{"compound": "CdSnBiSb", "space_group": "I2₁2₁2₁", "method": "PET-MAD-S 1.6 (machine-learned potential)", "energy of formation [eV per atom]": -0.03}
{"compound": "La₂Pd₃AuP₄", "space_group": "C222", "system": "Se substituting for P (site 2 of 3), substitution level 1/12", "method": "r2SCAN", "lattice constant a [Å]": 6.248, "lattice constant b [Å]": 6.245, "lattice constant c [Å]": 9.571, "mean distance from the doped site to its 4 nearest neighbours [Å]": 2.548, "change in volume per atom [%]": 1.260}